Crystal & Case & Theory & Result \\
\hline
SiH$_2$OCH(CH$_2$N(CH$_3$)$_2$)(CH$_3$) adsorbed on Si-terminated NiSi$_2$(111) & - & rev-vdW-DF2 & shortest bond from adsorbate N to surface Si 2.17 Å; shortest bond from adsorbate Si to surface Si 2.35 Å; C-C bond length within the adsorbate 1.52 Å; longest C-N bond length within the adsorbate 1.50 Å; C-O bond length within the adsorbate 1.43 Å; O-Si bond length within the adsorbate 1.68 Å \\
SiI2N(C(CH3)(NCH3))(CH3) adsorbed on Ni/Si-terminated NiSi(010) (axes b < a < c) & - & rev-vdW-DF2 & shortest bond from adsorbate N to surface Si 1.76 Å; shortest bond from adsorbate C to surface Si 1.98 Å; shortest bond from adsorbate N to surface Ni 2.19 Å; shortest bond from adsorbate Si to surface Ni 2.21 Å; shortest bond from adsorbate I to surface Si 2.73 Å; longest C-N bond length within the adsorbate 1.56 Å \\
(CH$_3$)$_3$CNH on Si-terminated h-MoSi$_2$(10$\bar{1}$1) & - & rev-vdW-DF2 & shortest bond from adsorbate N to surface Si 1.84 Å; shortest bond from adsorbate N to surface Mo 2.35 Å; longest C-C bond length within the adsorbate 1.54 Å; C-N bond length within the adsorbate 1.52 Å \\
HNEt2 adsorbed on bare CoSi2(111), ending in a Si-Co-Si trilayer & 0.91 intact molecules per nm² & vdW-DF2 & shortest bond from adsorbate N to surface Si 2.11 Å \\